DFT results

- α-cristobalite SiO$_{2}$(101) with a single-silanol density of 4.9 nm⁻², reaction B-O-H* + TiCl4 → B-O-TiCl3* + HCl (next cycle's ligand exchange; following O-H* + BCl3 → O-BCl2* + HCl and then O-BCl2* + H2O → O-BCl(OH)* + HCl and then O-BCl(OH)* + H2O → O-B(OH)2* + HCl; the grafted B is bonded to one O of the surface), 1.63 nm² cell: transition-state theory on HSE06-D3(BJ)//r2SCAN+rVV10 (remark: r2SCAN+rVV10 missed its lab check on barriers) log10 of the rate of crossing the barrier in s⁻¹ (from the gas at 1 Torr, per free site, 100 °C) -1.2, log10 of the rate of crossing the barrier in s⁻¹ (from the gas at 1 Torr, per free site, 200 °C) -0.8, log10 of the rate of crossing the barrier in s⁻¹ (from the gas at 1 Torr, per free site, 300 °C) -0.5, log10 of the rate of crossing the barrier in s⁻¹ (from the gas at 1 Torr, per free site, 400 °C) -0.3, log10 of the rate constant of crossing the barrier in s⁻¹ (from the adsorbed state, 100 °C) 2.8, log10 of the rate constant of crossing the barrier in s⁻¹ (from the adsorbed state, 200 °C) 5.0